| compound | space group | case | expt. | method | remark | result |
|---|---|---|---|---|---|---|
| Sn5ZrN8 | R-3m, no. 166 | - | - | PBEsol | - | theoretical lowest direct band-gap energy E_dir 0.713 eV |
| Fe3GaSi2 | P6/mmm | -0.8% biaxial strain in the (0001) plane | - | r2SCAN | - | V/N 13 Å³/atom |
| Ti3GaB | Pm-3m | - | - | PBEsol | - | ΔE_f -0.4 eV per atom |
| In2B3N5 | I-4m2, no. 119 | - | - | LDA | - | V/N 9 Å³/atom |
| PtTa | P4/nmm, no. 129 | -3% (100) biaxial strain | unstrained PtTa (phase not stated): band gap = 0 eV (a metal, no gap) | PBEsol | - | theoretical band-gap energy 0.0 eV |
| Zn2NiCo | P4/mmm, no. 123 | - | - | PET-OMat-S (machine-learned potential) | - | V/N 12 Å³/atom |
| Sn6S2SeTe3 | C2/m, no. 12 | in the Pb6S2SeTe3 lattice | - | optB88-vdW | doubtful: the gap is so narrow that the bands may be crossed or inverted | theoretical band-gap energy 0.0 eV |
| Cd3SSe2 | C2/m | - | - | PET-OMat-S (machine-learned potential) | - | V/N 23 Å³/atom |
| HfAs2O6F2 | P-3m1, no. 164 | - | - | HSE06+D3 | - | D_calc 4.554 g cm⁻³; avg. NN distance r_NN 1.697 Å; lattice constant a 5.643 Å; ⟨d_NN⟩ (As site, 4-fold coordination) 1.665 Å |
| Ga4PSb3 | R3m, no. 160 | - | - | PET-OMAD-S (machine-learned potential) | - | lowest zone-center optical phonon frequency (negative if imaginary) 35.80 cm-1 |
| Al5P2As3 | C2, no. 5 | - | - | PET-MAD-S 1.6 (machine-learned potential) | - | V/N 22 Å³/atom |
| ZnSc2O4 | R3m, no. 160 | - | - | rigid-ion Morse (force field) | - | modulus of rigidity (Hill average) 55.18 GPa; Hill Young's modulus E_H 149.1 GPa; elastic stiffness coefficient c11 276.8 GPa; elastic stiffness coefficient c12 205.1 GPa; elastic stiffness coefficient c13 91.08 GPa; elastic stiffness coefficient c33 226.1 GPa |
| Ir2LiGe2 | I4/mmm, no. 139 | - | - | r2SCAN | without LO-TO splitting | maximum zone-center phonon frequency (no LO-TO splitting) 302 cm-1 |
| V2CAl | R-3m, no. 166 | - | - | PBEsol | - | V/N 12 Å³/atom |
| B2PAs | P-4m2, no. 115 | +1.5% (100) biaxial strain | - | optB86b-vdW | - | strain-induced change in total energy 6.641 meV/atom; average in-plane normal stress (+ tensile, − compressive) 5.479 GPa |
| Zn2Ni3W | P4/mmm, no. 123 | - | - | r2SCAN+rVV10 | - | V/N 12 Å³/atom |